* HfSeTe in P3m1, sheet, 4 layers: r2SCAN meta-GGA density of states within about 0.2 eV of the Fermi level 0.139 states/eV per atom
* TiSiC2 in P3m1, (11-20) surface, 6.4 Å film: DFT (PBE) ionization potential 4.51 eV
* BN (boron nitride), O_N center in a sheet, substituted fraction x = 1/16: HSE06 hybrid DFT (remark: doubtful: the run may have ended in a false, metastable or unconverged electronic or spin state) work function 1.58 eV
* sodium thorium fluoride Na2ThF6 in P-62m, (10-10) facet, film thickness 20.7 Å: HSE06 hybrid DFT calculated band gap 8.56 eV